Computed values

With r2SCAN meta-GGA, we obtain for a (0 1 1)-oriented orthorhombic MnCo6Si surface (Amm2) a surface energy of 2.37 J/m2.